Computed values

Pb4TeSe3 (C2/m) by HSE06 (remark: doubtful: it includes the strain energy of another functional's geometry) => energy of mixing ΔE_mix (reference states: PbTe and PbSe, both in space group Cmcm) 14.81 meV/atom
ordered PbTe0.875Se0.125 (Fmm2, no. 42) by B1WC (remark: doubtful: it includes the strain energy of another functional's geometry) => energy of mixing ΔE_mix (reference states: PbTe and PbSe, both in space group Cmcm) 7.687 meV/atom
Pb2TeSe (Pmma) by r2SCAN => energy of mixing ΔE_mix (reference states: PbTe and PbSe, both in space group Cmcm) 33.78 meV/atom